Calculated properties

With v2-sregTM, we obtain for CoPt2 (I4/mmm, No. 139) a density of states within about 0.2 eV of the Fermi level of 0.755 states/eV per atom, a mean Fermi velocity of 4.898 10⁵ m/s, a spin polarisation near the Fermi level of -43.72 % and a largest spin moment on one atom of 2.079 μB.